Computed values

Ga3 La10 Te3 (P-62m); DFT (r2SCAN); average La Bader charge: 1.00 e; average Ga Bader charge: -1.79 e; average Te Bader charge: -1.53 e
Mo1 Sn1 W1 (I4/mmm); DFT (r2SCAN); first-neighbor distance r(W–Mo): 2.68 Å; nearest-neighbour Sn–Sn distance: 2.85 Å
Sr2CaMg5 (I4/mmm); DFT (r2SCAN); lightness in the CIE L*a*b* color space: 85; color coordinate a*: -1; b*: 1; C*: 1
Sc2TeO6 (P321); DFT (r2SCAN); number of 3d electrons per scandium atom in filled states: 1.1; scandium 3d band centre (filled states only, valence band top at zero): -2.48 eV; number of 5s electrons per tellurium atom in filled states: 0.7; tellurium 5s band centre (filled states only, valence band top at zero): -8.82 eV; number of 5p electrons per tellurium atom in filled states: 1.2; tellurium 5p band centre (filled states only, valence band top at zero): -5.04 eV